DFT results

Compound & System & Functional & Remark & ¹⁷O quadrupolar coupling constant C_Q [MHz] & Asymmetry η$_{Q}$ of the quadrupole coupling tensor \\
\hline
amorphous phase of In-Ga-Zn-O with 3:2:1 cation stoichiometry & O atom (bonded to 2 In and 1 Ga at 1.84 to 2.13 Å), defect-free, quenched sample 3 & r2SCAN & such values missed their lab check; a learned potential made the glass & 5.21 & 0.60 \\